Compound & Space group & Case & Theory & Average electron effective mass [m_e] \\
\hline
InB$_3$N$_4$ & P$\bar{4}$3m & under biaxial strain of +1.5% in the (001) plane, other dimensions fixed & PBE & 0.91 \\
ZnBa$_2$N$_2$ & I4/mmm & - & GLLB-SC & 0.68 \\
antifluorite Li$_2$Se & Fm$\bar{3}$m & biaxially strained by +1% in the (001) plane & PBEsol & 0.38 \\
antifluorite Li2S & Fm-3m & - & PBEsol & 0.39 \\